Computed values

formula, space group, case, method, lowest zone-center optical phonon frequency (negative if imaginary) [cm^-1]
gamma-Si3N4, Fd-3m, -, PBEsol, 309.2
YInAlN3, #156, -, PET-MAD-S 1.6+D3(BJ) (machine-learned potential), 119.9
3R-MoSe2, -, (0001) in-plane biaxial strain of -2%, PBE+D3(BJ), 169.9
ferroelectric NaNO2, -, -, LDA, 150.8
La3V3Tl2C2, #115, -, PET-OMat-S (machine-learned potential), -63.20
W4BO, #119, -, PET-MAD-S 1.6 (machine-learned potential), 98.54
Mg3P2, #164, -, vdW-DF-C09, 171.3
AuZn2SbO4, P2/m, -, MACE-MPA-0 (machine-learned potential), -246.5
MoNb2N3, #71, -, MACE-MPA-0 (machine-learned potential), -180.3
CoCl2, #164, with the lattice vectors of CoBr2, LDA, 161.0
RuAl2, #139, (001) in-plane biaxial strain of -0.5%, optB88-vdW, 241.6
ZrGa2-type TiAl2, -, +1.2% uniaxial strain parallel to [100], PET-OMat-S (machine-learned potential), 208.6